Simulation summary

Formula & Space group & Method & Remark & Result \\
\hline
trigonal Mn$_{2}$ScO$_{6}$ & P$\bar{3}$1m, No. 162 & r2SCAN & - & largest atomic moment 2.31 μB; magnetisation 0.64 T; size of the spin polarisation at Fermi level 100 %; lead of parallel spins over the best other order 23 meV per magnetic atom \\
Gd3FeO6 & Cmc21 & r2SCAN & the magnetic order is undecided & largest atomic moment 6.87 μB; magnetisation 0.76 T; lead of parallel spins over the best other order -15 meV per magnetic atom \\
NbMn2Ni9 & P4/mmm & r2SCAN & the magnetic order is undecided & largest atomic moment 3.67 μB; magnetisation 0.95 T; size of the spin polarisation at Fermi level 16 %; lead of parallel spins over the best other order 0.0 meV per magnetic atom \\
orthorhombic Y$_{2}$Zn$_{3}$ & Cmcm, No. 63 & r2SCAN & the magnetic order is undecided & largest atomic moment 0.16 μB; magnetisation 0.05 T; size of the spin polarisation at Fermi level 21 %; lead of parallel spins over the best other order 3 meV per magnetic atom \\
triclinic Li$_{4}$Fe(P$_{3}$O$_{9}$)$_{2}$·4H$_{2}$O & P$\bar{1}$, No. 2 & r2SCAN+U & the magnetic order is undecided & largest atomic moment 3.49 μB; magnetisation 0.11 T; lead of parallel spins over the best other order 0.0 meV per magnetic atom \\
monoclinic Sr$_{2}$Mn$_{3}$O$_{8}$ & C2/m, No. 12 & r2SCAN & - & largest atomic moment 2.51 μB; magnetisation 0.00 T; lead of parallel spins over the best other order -18 meV per magnetic atom \\
NH4Cu(HSeO3)2Cl & P212121 & r2SCAN+U & - & largest atomic moment 0.72 μB; magnetisation 0.00 T; lead of parallel spins over the best other order -8 meV per magnetic atom \\
MgFeC2 & Amm2 & r2SCAN & - & largest atomic moment 1.92 μB; magnetisation 0.00 T; lead of parallel spins over the best other order -18 meV per magnetic atom \\
RaMn2P2 & I4/mmm & r2SCAN & - & largest atomic moment 3.75 μB; magnetisation 0.00 T; lead of parallel spins over the best other order -509 meV per magnetic atom \\
orthorhombic CaCo$_{2}$Mn$_{2}$O$_{8}$ & Imm2, No. 44 & r2SCAN+U & the magnetic order is undecided & largest atomic moment 2.70 μB; magnetisation 0.49 T; lead of parallel spins over the best other order 1 meV per magnetic atom \\
monoclinic Ti$_{2}$FeSi$_{2}$ & C2/m, No. 12 & r2SCAN+rVV10 & - & largest atomic moment 1.00 μB; magnetisation 0.00 T; size of the spin polarisation at Fermi level 0.00 %; lead of parallel spins over the best other order -15 meV per magnetic atom \\
RbMnTe2 & I-4m2 & r2SCAN & - & largest atomic moment 4.16 μB; magnetisation 0.33 T; size of the spin polarisation at Fermi level 100 %; lead of parallel spins over the best other order 31 meV per magnetic atom \\
orthorhombic MnNi$_{5}$ & Cmmm, No. 65 & OFR2 & - & largest atomic moment 3.23 μB; magnetisation 1.16 T; size of the spin polarisation at Fermi level 36 %; lead of parallel spins over the best other order 33 meV per magnetic atom \\
trigonal Ni$_{2}$Se$_{3}$ & P$\bar{3}$1c, No. 163 & r2SCAN & - & largest atomic moment 0.68 μB; magnetisation 0.04 T; size of the spin polarisation at Fermi level 59 % \\
C14 TaMn$_{2}$ & - & r2SCAN & - & largest atomic moment 2.76 μB; magnetisation 0.00 T; size of the spin polarisation at Fermi level 0.00 %; lead of parallel spins over the best other order -90 meV per magnetic atom \\
Li2ZnMnF6 & R-3 & r2SCAN & - & largest atomic moment 4.25 μB; magnetisation 0.00 T; lead of parallel spins over the best other order -1 meV per magnetic atom \\